{"formula": "single Pt atom adsorbed at a close-packed step of Nb(110)", "xc": "transition-state theory on RPBE with PBEsol's prefactor", "remark": "the same calculation in r2SCAN+rVV10 missed its lab check on barriers; the slab's magnetism may be an artefact", "k_hop,down per path (T = 25 °C) [s⁻¹]": 0.00057, "k_hop,down per path (T = 100 °C) [s⁻¹]": 0.68, "k_hop,down per path (T = 250 °C) [s⁻¹]": 2200, "k_hop,down per path (T = 400 °C) [s⁻¹]": 190000}
{"formula": "one adsorbed titanium atom at a step with a triangular microfacet (B type) on the (0001) surface of osmium", "xc": "transition-state theory on RPBE with r²SCAN+rVV10's prefactor", "remark": "the same calculation in r2SCAN+rVV10 missed its lab check on barriers", "k_hop,down per path (T = 25 °C) [s⁻¹]": 0.66, "k_hop,down per path (T = 100 °C) [s⁻¹]": 250, "k_hop,down per path (T = 250 °C) [s⁻¹]": 220000, "k_hop,down per path (T = 400 °C) [s⁻¹]": 9.2e+06}
{"formula": "a single Fe adatom at a B step (with a triangular microfacet) of Ag(111)", "xc": "transition-state theory on PBEsol with r²SCAN+rVV10's prefactor", "remark": "the same calculation in r2SCAN+rVV10 missed its lab check on barriers", "k_hop,down per path (T = 25 °C) [s⁻¹]": 610, "k_hop,down per path (T = 100 °C) [s⁻¹]": 52000, "k_hop,down per path (T = 250 °C) [s⁻¹]": 8.4e+06, "k_hop,down per path (T = 400 °C) [s⁻¹]": 1.4e+08}
{"formula": "lone Mg adatom at a B-type step edge on the Mg(0001) surface", "xc": "transition-state theory on r²SCAN+rVV10", "remark": "this method missed its lab check on barriers", "k_hop,down per path (T = 25 °C) [s⁻¹]": 1.3e+10, "k_hop,down per path (T = 100 °C) [s⁻¹]": 3.5e+10}
{"formula": "single Cu atom adsorbed at a close-packed step of Ni(100)", "xc": "transition-state theory on RPBE", "remark": "the same calculation in r2SCAN+rVV10 missed its lab check on barriers", "k_hop,down per path (T = 25 °C) [s⁻¹]": 16, "k_hop,down per path (T = 100 °C) [s⁻¹]": 3000, "k_hop,down per path (T = 250 °C) [s⁻¹]": 1.2e+06, "k_hop,down per path (T = 400 °C) [s⁻¹]": 3.2e+07}
{"formula": "a single Zn adatom at a B step (with a triangular microfacet) of Ir(111)", "xc": "transition-state theory on RPBE with r²SCAN+rVV10's prefactor", "remark": "the same calculation in r2SCAN+rVV10 missed its lab check on barriers; only a scale, as the barrier is under 3 kT", "k_hop,down per path (T = 400 °C) [s⁻¹]": 2.1e+11}
{"formula": "single Al atom adsorbed at a close-packed step of Pt(100)", "xc": "transition-state theory on r²SCAN+rVV10", "remark": "this method missed its lab check on barriers; the program warned about an electronic state", "k_hop,down per path (T = 25 °C) [s⁻¹]": 7.7e-10, "k_hop,down per path (T = 100 °C) [s⁻¹]": 2e-05, "k_hop,down per path (T = 250 °C) [s⁻¹]": 2.3, "k_hop,down per path (T = 400 °C) [s⁻¹]": 1400}
{"formula": "isolated Pt adatom at the A step of stepped Cu(111) (square microfacet)", "xc": "transition-state theory on PBEsol with r²SCAN+rVV10's prefactor", "remark": "the same calculation in r2SCAN+rVV10 missed its lab check on barriers; the adatom is metastable, as it's lower once it enters or rearranges the surface", "k_hop,down per path (T = 25 °C) [s⁻¹]": 5.8e-07, "k_hop,down per path (T = 100 °C) [s⁻¹]": 0.0029, "k_hop,down per path (T = 250 °C) [s⁻¹]": 49, "k_hop,down per path (T = 400 °C) [s⁻¹]": 11000}